Computed values

| crystal | space group | case | theory | remark | result |
|---|---|---|---|---|---|
| cleavage of iodine from surface-bound AlBrI, with AlBr and I both staying adsorbed, on Al3Ta(110) terminated by aluminum | - | - | optB88-vdW//rev-vdW-DF2 | the same calculation in rev-vdW-DF2 missed its lab check | forward activation barrier from the adsorbed reactant 0.55 eV |
| isolated neutral Cr–Ir atom pair | - | lowest state found, classical two-body scattering using the repulsive portion of V(R), COM collision energy | scalar-relativistic PBE0 | not checked against measurements | transport cross-section σ_tr at E = 100 eV 3.99 Å²; transport cross-section σ_tr at E = 300 eV 2.65 Å²; transport cross-section σ_tr at E = 1000 eV 1.55 Å²; transport cross-section σ_tr at E = 3000 eV 0.852 Å² |
| reaction 3 Al(CH3)3(g) + 1/2 [ScBr3]2(g) → Al3Sc(s) + 3 C2H6(g) + 3 CH3Br(g) | - | - | ωB97M-V with measured sublimation enthalpies and rev-vdW-DF2's formation energy of the solid | this method missed its lab check | ΔH(298 K) of reaction 2.67 eV |
| Mg2Ir5AlB2 | P4/mbm | r2SCAN structure | r2SCAN + spin-orbit coupling + Boltzmann transport with a constant mean free path | the same calculation in r2SCAN missed its lab check; a component's sign depends on the scattering that is assumed; so anisotropic that a polycrystal's value can lie far from the mean | normal Hall coefficient at 295 K (low field along a, negative for n-type conduction) 2.56 ×10⁻¹⁰ m³/C; initial slope dρ_H/dB of the ordinary Hall resistivity at 295 K for B ∥ c (negative if electron-like) 2.98 ×10⁻¹⁰ m³/C; ordinary Hall coefficient R_0 in the weak-field limit at 295 K, averaged over directions (negative for electron-like carriers) 2.70 ×10⁻¹⁰ m³/C |
| gas-phase ion-pair formation e⁻ + SiMe3(OiPr) → SiMe2(OiPr)⁺ + CH3⁻ + e⁻ | - | - | B2GP-PLYP-D3(BJ)//ωB97X-D3(BJ) | not checked against measurements | thermochemical reaction threshold ΔE(0 K) 9.69 eV |
| amorphous indium gallium zinc oxide with an atomic ratio of In:Ga:Zn = 1:3:6 | - | O atom (bonded to 1 In, 1 Ga and 1 Zn; 2.96 Å from the defect) at interstitial H (charge -1; as a hydroxyl; nearest metals Ga at 2.3 Å, Zn at 2.4 Å, Zn at 2.5 Å, Zn at 2.6 Å and Zn at 2.6 Å) | HSE06 on r2SCAN geometries | such values missed their lab check; a learned potential made the glass; metals trap two of the electrons, and in HSE06 such forms are almost never as stable as charge +1; includes a lasting rearrangement of the glass | electric quadrupole coupling constant C_Q of the O-17 nucleus 6.89 MHz |
| Al1 Au2 Sc1 | Fm-3m, cubic | - | PBEsol + Boltzmann transport | the same calculation in r2SCAN missed its lab check; the phonons aren't converged; the lattice has imaginary phonons at 295 K in one or more functionals; the mean free path is too short for Boltzmann transport to be reliable | resistivity due to electron-phonon scattering at 295 K 39.1 micro-ohm cm; resistivity due to electron-phonon scattering at 373 K 48.7 micro-ohm cm; resistivity due to electron-phonon scattering at 673 K 82.0 micro-ohm cm |
| hydrogenated silicon nitride glass (SiN:H, H atomic fraction 20%) represented by Si44N62H26 | - | reaction Si-H + HF → Si-F + H2 of one molecule with one Si-H bond, single 1.47 Å bond chosen as typical, d(Si–H) = 1.47 Å and d(Si–N) = 1.72, 1.75, 1.85 Å at the attacked Si, leaving H coordinated to 1 Si | r2SCAN on r2SCAN+rVV10 geometries | the same calculation in r2SCAN+rVV10 missed its lab check on reaction energies; the glass is a bond-switching model | energy change on reaction (starting from the free gas and the empty glass, by-product lost to the gas phase, negative if energetically favoured) -1.37 eV |
| first transition state in GeO2 hydrolysis in liquid water, modeled as Ge-O bond breaking in the Ge(OH)3-OGeH3 cluster | - | 3 further explicit waters, in pure water, associative path; at this point: Ge-O forms | ωB97M-V/SMD//B3LYP-D4 | - | WBI(Ge–O_leaving) 0.75; partial charge on the central Ge from IAO population analysis 1.74 e; partial charge on the leaving oxygen from intrinsic atomic orbital analysis -0.92 e; Ge-O Wiberg bond order (forming bond) 0.18 |
| ZnInGaO4 | R3m | Fe on Ga's site, ordered model, neutral, 5 unpaired electrons, 1e20 defects/cm³, averaged over directions | HSE06 (partly with r2SCAN force constants) + T-matrix and Boltzmann transport | the same calculation in r2SCAN missed its lab check; leaves out scattering by the defect's spin or reorientation; the real, disordered material conducts heat much less well | lattice thermal conductivity κ_L at 200 K 44.4 W/(m K); lattice thermal conductivity κ_L at 400 K 17.7 W/(m K); lattice thermal conductivity κ_L at 600 K 11.0 W/(m K) |
| Si on Zn's site near the interface of amorphous Al2O3 on amorphous InGaZn4O7 | - | 2.6 Å into the amorphous InGaZn4O7 from interface 1 | HISS | one site in one model; shallow levels aren't counted | thermodynamically stable charge state for all Fermi levels in the gap of amorphous InGaZn4O7 2 e |
| a-SiO2 with an OH site density of 4.1 sites/nm² | - | reaction O-H* + Si2Cl6 → O-Si(SiCl3)Cl2* + HCl at a full inhibitor layer of (dimethylamino)trimethylsilane (bound by SiMe3(NMe2) + H* → SiC3H9* + C2H7N; 2.8 per nm²), lateral cell area 1.45 nm², under 10 Pa of gas | transition-state theory on r2SCAN+rVV10 | not checked against measurements; one patch of a glass that a learned potential made; the slab has a lower form; with estimated vibrations | log10(net TOF / s⁻¹) at 250 °C, without competing reactions -20.9; log10(net TOF / s⁻¹) at 400 °C, without competing reactions -16.6; log10(net TOF / s⁻¹) at 550 °C, without competing reactions -13.8 |
| EBCHDRu/O3 thermal ALD process for Ru on Ru(0001) | - | doses: 10 Pa for 2 s then 100 Pa for 10 s, with 5 s purges, PhEt: ethylbenzene, chd: 1,3-cyclohexadiene | a mean-field microkinetic model on optB88-vdW//rev-vdW-DF2 (worse than guessing on published processes) | this model missed its lab check; the model has no sink for the precursor's carbon, so any that stays limits growth; no growth of Ru, with solid RuO2 favoured; that may be false, as this functional puts deposition too far uphill | net Ru atom uptake per ALD cycle at 100 °C 0.00 atoms/nm²; net Ru atom uptake per ALD cycle at 200 °C 0.00 atoms/nm² |
| loss of one H atom from adsorbed HCO to the surface, forming CO* and H*, on Si-terminated MoSi2(112) in the tetragonal phase | - | - | harmonic transition-state theory on r2SCAN+rVV10//rev-vdW-DF2 | the same calculation in rev-vdW-DF2 missed its lab check on barriers | log10 of the forward rate constant in s⁻¹ at 200 °C 2.4; log10 of the forward rate constant in s⁻¹ at 300 °C 4.5; log10 of the forward rate constant in s⁻¹ at 400 °C 6.1; log10 k_b (s⁻¹ per site, unit coverages) at 300 °C 5.3 |
| Mo | Im-3m | (9 9 -2) surface, unreconstructed, vicinal to (110) | r2SCAN+rVV10 on rescaled PBEsol geometries | not checked against measurements | specific surface energy 3.53 J/m^2 |
| SiO adsorbed on the (100) facet of RuAl with Al as the terminating layer | - | - | rev-vdW-DF2 | - | nearest surface Al distance from adsorbate O 1.96 Å; nearest surface Al distance from adsorbate Si 2.46 Å; intra-adsorbate O–Si bond length 1.77 Å |
| bare Si(100), with buckled dimers (p(2×2)) versus amorphous Si2N2O with 1.7 NH2, 3.4 OH and 3.4 NH per nm² | - | initial uptake of Si2H6 with no inhibitor, precursor partial pressure 10 Pa | transition-state theory on optB88-vdW//r2SCAN+rVV10 (no better than guessing on published processes) | r2SCAN+rVV10 missed its lab check on sticking probabilities; first steps on ideal surfaces, not a film's selectivity; one patch of a glass that a learned potential made; the limits are for a further step that takes 1 s or no time; the slab has a lower form; this approach missed its lab check on selectivity | lower limit of the log10 uptake rate ratio (bare Si/Si2N2O) at 500 °C 5.7; lower limit of the log10 uptake rate ratio (bare Si/Si2N2O) at 600 °C 4.9; upper limit at 500 °C of log10(uptake rate on bare Si / uptake rate on Si2N2O) 7.5; upper limit at 600 °C of log10(uptake rate on bare Si / uptake rate on Si2N2O) 6.5 |
| C | Fd-3m | interstitial H, in its lowest form at each charge | HSEsol | - | algebraically smallest eigenvalue of P_ij, the elastic dipole tensor, in the 0 charge state (positive if the crystal expands) 3.7 eV; second-largest principal component of the elastic dipole tensor for charge state 0 (positive if the defect expands the lattice) 3.7 eV; P_1 in the 0 charge state (elastic dipole principal values ordered P_1 ≥ P_2 ≥ P_3, positive for dilatation of the crystal) 35.8 eV |
| Ca5 Pd2 | C2/c, monoclinic | r2SCAN-relaxed structure, b < c < a | r2SCAN + Boltzmann transport with a constant mean free path | not checked against measurements | transverse ordinary magnetoresistance Δρ/ρ_0 (three-axis mean, B × mean free path = 100 T·nm) 4.9 %; transverse ordinary magnetoresistance Δρ/ρ_0 (three-axis mean, B × mean free path = 1000 T·nm) 100 %; orbital contribution to the longitudinal magnetoresistance at Bλ = 100 T nm, averaged over x, y and z 2.9 %; orbital contribution to the longitudinal magnetoresistance at Bλ = 1000 T nm, averaged over x, y and z 50 % |
| gaseous Rh(CO)(NH3)⁺ | - | triplet, cation of: ammine(carbonyl)rhodium | PBE0-D3(BJ)//ωB97X-D3(BJ) | the singlet is spin-contaminated, so the true gap may differ much; a ground state's spin is unsure | electronic energy of the singlet state with respect to the triplet state 0.17 eV |
| rutile TiO2 codoped with 1 Bi_Ti and 1 Ta_Ti per 8 f.u. | - | lowest-energy configuration found, relaxed at zero stress, space group Cm, ideal rutile axes a ≤ b, single domain, clamped, 0 K | GGA-PBEsol | the same calculation in r2SCAN+rVV10 missed its lab check; the cell is polar, so this may be a frozen ferroelectric's response; undoped rutile TiO2 comes out much too soft | mean zero-frequency dielectric permittivity ε(0) 57.0; static relative permittivity along the a axis 47.3; static relative permittivity along the b axis 47.3; zero-frequency relative permittivity for E ∥ c 76.4 |
| parallel bilayer of SnSe2 on ZrSe2 in AbC CaB stacking | - | stacking sequence read from the bottom up, capital letters denote anions, lattice-matched by strain | optB86b-vdW | not checked against measurements | Δφ (electrostatic potential in vacuum, above minus below) 128.2 mV |
| purple plague (AuAl2) | - | - | RPBE + Boltzmann transport | the same calculation in r2SCAN missed its lab check | resistivity due to electron-phonon scattering at 295 K 6.42 micro-ohm cm; resistivity due to electron-phonon scattering at 373 K 8.36 micro-ohm cm; resistivity due to electron-phonon scattering at 673 K 15.6 micro-ohm cm |
| niobium disilicide | P6_222, hexagonal | free-standing 0.37 nm thick (10-10) film, 5-layer slab, Si-terminated on both sides, outermost Si–Si interlayer spacing 0.66 Å before relaxation, transport along [1-210] at 300 K | r²SCAN | not checked against measurements | ballistic-limit G/W 3.07 G₀/nm; conductance per unit cross-section in the ballistic limit 0.643 ×10¹⁵ S/m²; ballistic conductance per unit area relative to bulk 1.80; (σ/τ)/(σ/τ)_bulk at equal constant τ 2.07 |